B2 Hf1 V2 in I4/mmm, #139 by DFT-r2SCAN → shear strain at the peak stress 25 %, ideal shear strength of the (001) planes along a 30.5 GPa
Sb1 Ta1 Ti1 in I4/mmm, #139 by DFT-r2SCAN → shear strain at the peak stress 22 %, ideal shear strength of the (001) planes along a 4.84 GPa
Gd6 Ni1 Te2 in P6̄2m, #189 by DFT-r2SCAN → shear strain at the peak stress 22 %, ideal shear strength of the (001) planes along a 5.51 GPa
Fe1 Nd1 Si3 in I4mm, #107 by DFT-r2SCAN → shear strain at the peak stress 30 %, ideal shear strength of the (001) planes along a 12.1 GPa
CaNd2Ta2N6 in I4/mmm by DFT-r2SCAN → shear strain at the peak stress 22 %, ideal shear strength of the (001) planes along a 9.16 GPa
MgTa2N3 in P63/mcm by DFT-r2SCAN → shear strain at the peak stress 18 %, ideal shear strength of the (001) planes along a 28.18 GPa